{"compound": "Al₂P₂SZn", "space_group": "P3m1, no. 156", "method": "hybrid DFT (HSE06)", "assured DOS mass m_d* for holes from HSE06 [m_0]": 1.07}
{"compound": "calcium magnesium dioxide", "space_group": "Pnma, no. 62", "method": "DFT (r2SCAN)", "bulk elastic modulus [GPa]": 127}
{"compound": "CN₃Ti₄", "space_group": "Pm-3m, no. 221", "method": "DFT (r2SCAN)", "magnetization M [μB per atom]": 0.00}
{"compound": "Ni₆ScSi₄", "space_group": "P-6m2, no. 187", "method": "DFT (r2SCAN)", "bulk elastic modulus [GPa]": 192}